STi (space group P$\bar{6}$2m) was studied in HSE06, where its lowest optical phonon at the zone centre (negative if imaginary) equals 102.7 cm⁻¹.
YAsO3 (space group R3m) was studied in PBEsol, where its bulk modulus equals 73 GPa.
Within r2SCAN, AsIrSe (space group P2$_1$3) is found to have an energy of formation of -0.61 eV/atom.
Mg$_3$O$_4$V (space group P2/c) (ε$_{biax}$ = -3.6% in the (100) plane, all other strains zero) was studied in mTASK, where its net moment equals 0.00 μB/atom.
Mg2CdZnO4 (space group Cm) (-0.5% biaxial strain in the (001) plane) was studied in PBEsol, where its lowest optical phonon at the zone centre (negative if imaginary) equals 70.03 cm⁻¹, its mean electronic relative permittivity equals 4.139 and its long-wavelength refractive index (mean over directions) equals 2.034.
InN$_2$Sc (space group Cm) was studied in r2SCAN, where its mean electron mass equals 0.27 m_e.
Within N12-SX, MgPbSe2 (space group P-3m1) is found to have a calculated band gap of 1.11 eV.
Within r2SCAN, MgHg2ZnSeTe3 (space group Cm) is found to have a hole mass (harmonic mean over directions) of 0.164 m_e, a highest zone-centre vibration of the computed cell of 292.8 cm⁻¹ and an energy of mixing from Mg3ZnSeTe3 and Hg3ZnSeTe3 in the Cm structure of 0.334 meV/atom.
Na$_2$O$_3$Pd (space group C2/m) was studied in PBEsol, where its elastic Debye temperature equals 502.2 K.
Within PBEsol, Mg$_3$O$_5$Zn$_2$ (space group Immm) (at p = 4 GPa) is found to have a lowest optical phonon at the zone centre (negative if imaginary) of 132.8 cm⁻¹, a mean lattice thermal conductivity at 300 K of 14.85 W/(m K) and a mean lattice thermal conductivity at 300 K with a single isotope of each element of 15.17 W/(m K).
Within r2SCAN, Pd$_5$Sn (space group C2) (cell parameters taken from Ag$_5$Sn) is found to have a calculated band gap of 0.00 eV.
CuIn$_3$La$_4$ (space group Pmm2) (+1% strain along [010], no Poisson relaxation) was studied in r2SCAN, where its mean distance to the nearest neighbour equals 2.997 Å, its shortest distance from La to its first shell of neighbours equals 3.030 Å and its longest distance from La to its first shell of neighbours equals 4.010 Å.
Ca$_2$SiZn (space group Amm2) was studied in HISS, where its density of states within about 0.2 eV of the Fermi level equals 0.340 states/eV per atom and its mean Fermi velocity equals 5.013 10⁵ m/s.
Cd$_2$Hg$_3$STe$_4$ (space group Cm) (uniaxially strained by -2.4% along [010]) was studied in PBEsol, where its lowest optical phonon at the zone centre (negative if imaginary) equals 18.79 cm⁻¹.
Zr2Nb2CN3 (space group P4mm) was studied in r2SCAN+rVV10, where its calculated band gap equals 0.00 eV.
InLuN$_2$ (space group I4$_1$/amd) was studied in PET-OMAD-S+D3(BJ) (machine-learned potential), where its shear modulus (Hill average) equals 122.0 GPa, its Young's modulus (Hill average) equals 301.2 GPa, its elastic constant C11 equals 309.5 GPa, its elastic constant C12 equals 83.61 GPa, its elastic constant C13 equals 142.7 GPa and its elastic constant C33 equals 364.4 GPa.
Within r2SCAN, Ca$_2$F$_8$Sn (space group C2/m) (shear strain of +2.25% between the [010] and [001] directions) is found to have a mean distance to the nearest neighbour of 2.065 Å, a shortest distance from Sn to its first shell of neighbours of 1.936 Å and a longest distance from Sn to its first shell of neighbours of 1.993 Å.
Within SevenNet-0 (machine-learned potential), MgO$_2$ (space group Pa$\bar{3}$) ((001) in-plane biaxial strain of -1.5%) is found to have a lowest optical phonon at the zone centre (negative if imaginary) of 163.1 cm⁻¹.
MgOScY$_2$ (space group P4/mmm) was studied in r2SCAN, where its energy of formation equals -1.32 eV/atom.
AuBa$_2$Cu (space group P6$_3$/mmc) was studied in r2SCAN, where its density of states within about 0.2 eV of the Fermi level equals 0.650 states/eV per atom.
SZn (space group P3m1) (ε$_{biax}$ = -1.5% in the (10$\bar{1}$0) plane, all other strains zero) was studied in r2SCAN, where its lowest optical phonon at the zone centre (negative if imaginary) equals 32.96 cm⁻¹.
Within r2SCAN, BeMgN$_3$P (space group Cm) is found to have a hole mass (harmonic mean over directions) of 1.225 m_e, a shear modulus (Hill average) of 93.26 GPa, a Young's modulus (Hill average) of 238.6 GPa, a highest zone-centre vibration of the computed cell of 1087 cm⁻¹, an energy of mixing from Mg2PN3 and Be2PN3 in the Cmc21 structure of 115.9 meV/atom and a Poisson's ratio (Hill average) of 0.279.
Within HSE06, B$_6$Nb$_2$W (space group R$\bar{3}$m) (cell parameters taken from Mo$_2$WB$_6$) is found to have a lowest optical phonon at the zone centre (negative if imaginary) of 108.0 cm⁻¹.
MoP$_2$ (space group Cmc2$_1$) (ε$_{biax}$ = +2% in the (100) plane, all other strains zero) was studied in r2SCAN, where its mean distance to the nearest neighbour equals 2.294 Å, its shortest distance from Mo to its first shell of neighbours equals 2.503 Å and its longest distance from Mo to its first shell of neighbours equals 2.574 Å.